When tetragonal LaAgTi2O6 (P4/mmm, #123) is calculated with SCAN (remark: doubtful), the CBM effective mass is 0.69 m0.
We ran r2SCAN on tetragonal SiZr2TiO8 (P-4m2, #115) and found that its CBM effective mass is 0.46 m0.
We ran LDA on monoclinic ordered Sn0.25Si0.75O2 (C2/m, #12) ([100]–[010] shear strain: +1.5%) and found that its CBM effective mass is 0.35 m0.
We ran PBEsol on orthorhombic HfGeSi2O8 (Pmmm, #47) and found that its CBM effective mass is 0.43 m0.
We ran LDA on monoclinic ZrWO5 (Pm, #6) (remark: doubtful) and found that its CBM effective mass is 0.74 m0.
We ran GFN1-xTB (tight binding) on trigonal HfSi5C6 (P3m1, #156) and found that its CBM effective mass is 4.30 m0.
We ran PBEsol on monoclinic ScSbSeTe2 (P21/m, #11) (under biaxial strain of -1.5% in the (001) plane) and found that its CBM effective mass is 0.72 m0.
Experimentally, unstrained BaTiO3 (P4mm) has an electron mass of 6.5 m_e. We ran PBEsol on cubic perovskite barium titanate (uniaxial strain ∥ [110]: +0.5%) and found that its CBM effective mass is 0.57 m0.
When orthorhombic CaBaHf2O6 (Amm2, #38) (keeping the CaPbHf2O6 lattice) is calculated with PBEsol, the CBM effective mass is 0.56 m0.
When CdMg3F8 (C2/m) is calculated with GLLB-SC, the CBM effective mass is 0.74 m0.
When SiO2 (amorphous) is measured, the electron mass is 0.5 m_e (film, tunnelling effective mass, thermally grown thin oxide, Fowler-Nordheim tunnelling). We ran PBE+D3(BJ) on monoclinic silica (C2, #5) (uniaxial strain ∥ [010]: -3%) and found that its CBM effective mass is 0.58 m0.
When trigonal ordered Ge0.25Si0.75O2 (P3, #143) (P = 6 GPa) is calculated with r²SCAN+D3(BJ), the CBM effective mass is 0.59 m0.